[DFT-HSE06] 4H-silicon carbide, Hᵢ-V_Si pair, 4H polytype, charge -2, spin 1/2, on the quasi-cubic site of Si, about C1 symmetry, nucleus: C with 4 Si at 1.87 to 1.90 Å, 2.91 Å from the atom with the most spin: A_iso(¹³C) = 16.7 MHz, dipolar part of the ¹³C hyperfine interaction, (A∥ − A_iso)/2 = 4.42 MHz, atomic spin population (Voronoi partitioning) = 0.040 electrons, s-orbital spin population in the atom's PAW sphere = 0.003 electrons, p-projected spin magnetization within the atom's PAW sphere = 0.022 electrons
[r2SCAN on HSE06 geometries] diamond (carbon), Nᵢ defect, charge 0, spin 1/2, about C2v symmetry, nucleus: C with 4 C at 1.50 to 1.55 Å, 2.22 Å from the atom with the most spin, mean of 4 alike (remark: in a test radical the isotropic part was over 25% off the all-electron value): A_iso(¹³C) = 40.2 MHz, dipolar part of the ¹³C hyperfine interaction, (A∥ − A_iso)/2 = 3.81 MHz